According to r²SCAN+rVV10 on r²SCAN geometries, an extra Ga atom in amorphous Ga2O3 (charge +1, Fermi level at mid-gap, mean over cells' lowest sites) (remark: not checked against measurements; a learned potential made the glass; charge or spin leaves the guest in some cells) has an incorporation energy with respect to bulk Ga of -1.60 eV and an E$_{sol}$ (ref. free Ga atom) of -4.63 eV.

According to DFT (r2SCAN), a Sn interstitial in W$_{2}$C (ditungsten carbide) [#162] (remark: not checked against measurements; a lower, disordered structure isn't counted) has an E$_{sol}$(Sn) vs. bulk Sn of 8.26 eV.

According to DFT (r2SCAN), an extra Al atom in amorphous La2Hf2O7 (charge +3, Fermi level at mid-gap, mean over cells' lowest sites) (remark: not checked against measurements; a learned potential made the glass) has an incorporation energy with respect to bulk Al of -3.54 eV and an E$_{sol}$ (ref. free Al atom) of -7.13 eV.

According to RPBE on rescaled r²SCAN geometries, interstitial O in TaSi2 [P6222] (most stable site, O taken from H2O with release of H2) (remark: not checked against measurements) has a solution energy without ZPE correction of 2.77 eV and an energy of solution corrected for zero-point vibrations using r2SCAN frequencies of 2.56 eV.

At the RPBE on r²SCAN geometries level, Rh on C's site in MoC [P-6m2] (remark: not checked against measurements) shows a heat of solution of rhodium (references: bulk Rh, diamond-phase carbon) of 6.19 eV.

According to DFT (r2SCAN), a substitutional Ga impurity at the Mo site in MoN (molybdenum mononitride) [#62] (remark: not checked against measurements; the perfect host can distort, which makes this less sure) has a dissolution energy of Ga with elemental bulk Ga and Mo as reference states of 1.99 eV.

According to r²SCAN+rVV10, one triplet O2 molecule in glassy GeSe$_{2}$ (min.-energy site, 1 cell, d(center–nearest atom) = 3.61 Å in pristine glass, min. contact d(O···Se) = 3.49 Å) (remark: not checked against measurements; a learned potential made the glass; the search can miss sites where the gas takes an electron or reacts) has an E$_{sol}$ (vs. free gas, < 0 if bound) of -0.26 eV and a change in zero-point energy on dissolution of 0.01 eV.

At the optB86b-vdW on r²SCAN geometries level, a substitutional Hf impurity at the Ta site in TaN (tantalum nitride) [#189] (lowest of the nonequivalent sites, elemental-reference or zero-vacancy-energy bounds for the rich limits, equilibrium with other compounds disregarded) (remark: not checked against measurements; may not be converged with the cell's size) shows a Hf impurity formation energy in the Ta-rich limit, referenced to bulk Hf of -1.43 eV and a Hf impurity formation energy in the N-rich limit, referenced to bulk Hf of -4.11 eV.

According to RPBE on r²SCAN geometries, a substitutional Ir impurity at the Nb site in Nb$_{4}$N$_{3}$ [#139] (most stable of the symmetry-inequivalent sites) (remark: not checked against measurements) has a dissolution energy of Ir with elemental bulk Ir and Nb as reference states of 3.07 eV.

At the DFT (r2SCAN) level, a Ru interstitial in Ta$_{5}$N$_{6}$ [#193] (remark: not checked against measurements; the ideal crystal is unstable in this method) shows an E$_{sol}$(Ru) vs. bulk Ru of 4.25 eV.

According to DFT (r2SCAN), an Sn-atom interstitial in amorphous SiCN:H film material with hydrogen concentration of 21 at.% (q = +2 e, Fermi level in mid-gap, arithmetic mean over the global-minimum sites of the cells) (remark: not checked against measurements; the glass is a bond-switching model; the guest binds to a flaw of the glass in some cells; the glass settled further in some cells) has an incorporation energy with respect to bulk Sn of 1.91 eV and an E$_{sol}$ (ref. free Sn atom) of -1.22 eV.

At the RPBE on r²SCAN geometries level, Au interstitial in a-TaB$_{2}$ (seeded in the largest open-volume sites and relaxed, site-averaged) (remark: not checked against measurements; a learned potential made the glass) shows an incorporation energy with respect to bulk Au of 2.04 eV.